With PBEsol, we obtain for Ba4 Bi2 Ni1 Sr1 (No. 55) a net spin moment of 0.0 μ_B/atom.

With r²SCAN, we obtain for C6 Hf2 Mo3 Ti1 (No. 193) a net spin moment of 0.0 μ_B/atom.

With HSE06, we obtain for Cd(ClO4)2 (Pa-3) a net spin moment of 0.0 μ_B/atom.

Calculations on InGa3N4 (P-43m) with r²SCAN yield a net spin moment of 0.0 μ_B/atom.